DFT results

HSE06 + one-dimensional multiphonon theory predicts that the vacancy-H pair (V_C–H_i) in 4H-carborundum [P6_3mc] (h configuration on the C sublattice, M(q = +2) = 1 μ_B, M(q = +1) = 0 μ_B, with the q = +1 state metastable) (remark: one charge is never the lowest (negative U); from an extrapolated curve; other routes probably dominate; such values missed their lab check badly, and real capture can be far faster) has a direct multiphonon capture cross-section at 300 K (hole capture at charge +1) of 2.5e-20 cm², a direct multiphonon capture cross-section at 150 K (hole capture at charge +1) of 4.5e-21 cm², a direct multiphonon capture cross-section at 450 K (hole capture at charge +1) of 5.1e-20 cm², a direct multiphonon capture coefficient at 300 K (hole capture at charge +1) of 2.3e-13 cm³/s and an activation energy of the capture cross-section near 300 K (hole capture at charge +1) of 0.05 eV.
HSE06 + one-dimensional multiphonon theory predicts that C on Si's site next to a vacancy of N in β-Si3N4 [P63/m] (on the N site with 3 Si neighbours at a mean 1.74 Å, net spin 1 μB at charge 0 and 0 μB at charge -1, in a metastable form at charge 0) (remark: other routes probably dominate; such values missed their lab check badly, and real capture can be far faster) has a direct multiphonon capture cross-section at 300 K (hole capture at charge -1) of 4.3e-21 cm², a direct multiphonon capture cross-section at 150 K (hole capture at charge -1) of 4.6e-21 cm², a direct multiphonon capture cross-section at 450 K (hole capture at charge -1) of 9.5e-21 cm², a direct multiphonon capture coefficient at 300 K (hole capture at charge -1) of 5e-14 cm³/s and an activation energy of the capture cross-section near 300 K (hole capture at charge -1) of 0.03 eV.
HSE06 + one-dimensional multiphonon theory gives S on Si's site next to interstitial O in diamond cubic Si [Fd-3m] (net spin 0 μB at charge +2 and 1 μB at charge +1) (remark: such values missed their lab check badly, and real capture can be far faster) a direct multiphonon capture cross-section at 300 K (hole capture at charge +1) of 5.5e-18 cm², a direct multiphonon capture cross-section at 150 K (hole capture at charge +1) of 2.9e-19 cm², a direct multiphonon capture cross-section at 450 K (hole capture at charge +1) of 2.7e-17 cm², a direct multiphonon capture coefficient at 300 K (hole capture at charge +1) of 8.5e-11 cm³/s and an activation energy of the capture cross-section near 300 K (hole capture at charge +1) of 0.11 eV.
HSE06 + one-dimensional multiphonon theory gives the Ga-vacancy pair (Ga_Zn–V_In) in indium gallium zinc oxide (InGaZnO4) [P2/m] (cation-ordered structure, In site coordinated by 6 O, average distance 2.19 Å, total magnetic moment 2 μB for q = 0 and 1 μB for q = -1) (remark: one charge is never the lowest (negative U); the same atoms are lower as another defect; the carrier changes its orbital on the way; from an extrapolated curve; such values missed their lab check badly, and real capture can be far faster) a direct multiphonon capture cross-section at 300 K (electron capture at charge 0) of 1.1e-17 cm², a direct multiphonon capture cross-section at 150 K (electron capture at charge 0) of 2.4e-18 cm², a direct multiphonon capture cross-section at 450 K (electron capture at charge 0) of 2.7e-17 cm², a direct multiphonon capture coefficient at 300 K (electron capture at charge 0) of 2.5e-10 cm³/s and an activation energy of the capture cross-section near 300 K (electron capture at charge 0) of 0.06 eV.
r2SCAN + one-dimensional multiphonon theory with HSE06 coupling predicts that Os at the Al position in aluminium nitride (AlN) (spin-polarized, total moment 2 μB at charge state -1 and 3 μB at charge state -2) (remark: the carrier changes its orbital on the way; one vibration describes it poorly; such values missed their lab check badly, and real capture can be far faster) has a direct multiphonon capture cross-section at 300 K (electron capture at charge -1) of 4.9e-17 cm².
HISS + one-dimensional multiphonon theory with HSE06 coupling predicts that As at the Al position in alpha-aluminum(III) oxide [R-3c] (spin-polarized, total moment 1 μB at charge state -1 and 0 μB at charge state -2) (remark: such values missed their lab check badly, and real capture can be far faster) has a direct multiphonon capture cross-section at 300 K (electron capture at charge -1) of 1.1e-19 cm².
DD-r2SCAN + one-dimensional multiphonon theory with HSE06 coupling predicts that Au at the In position in bixbyite diindium trioxide (on In bonded to 6 O at 2.18 Å on average, magnetization 1 μB per cell at charge +1 and 0 μB per cell at charge 0, not the lowest-energy form at charge 0) (remark: one charge is never the lowest (negative U); other routes probably dominate; such values missed their lab check badly, and real capture can be far faster) has a direct multiphonon capture cross-section at 300 K (electron capture at charge +1) of 2.8e-15 cm².